CaIn2Te4 (I422), -3% biaxial strain in the (001) plane by DFT-PBEsol -> directionally averaged hole effective mass (harmonic mean) 0.379 m_0, elastic strain energy 12.05 meV/atom, mean in-plane stress (negative in compression) -1.974 GPa
tetragonal Ge1 O4 Si1 (P4̄2₁m), +1.6% biaxial strain in the (100) plane, other dimensions held by DFT-PBEsol -> elastic strain energy 8.298 meV/atom, mean in-plane stress (negative in compression) 9.970 GPa